First-principles data

[DFT-PBE] trigonal TaV5C4Si2 (#164): computed band gap = 0.00 eV
[DFT-r2SCAN] tetragonal Ba2ZrTiO6 (#123), uniaxial strain ε = +1.6% along [110]: mean transverse normal strain = -0.367 %
[DFT-r2SCAN] monoclinic ScIn2GaN4 (#12) (remark: doubtful): directionally averaged hole effective mass (harmonic mean) = 0.702 mₑ
[DFT-PBEsol] trigonal In3Ga2AlP6 (#156), ε_biax = -2.4% in the (0001) plane: strain perpendicular to the (0001) plane = 1.367 %